Calculated properties

At the DFT-PBEsol level, Li4AlGa3O8 (C2) shows a LiAlO2–LiGaO2 mixing energy (P41212 endmembers as reference) of 2.745 meV per atom.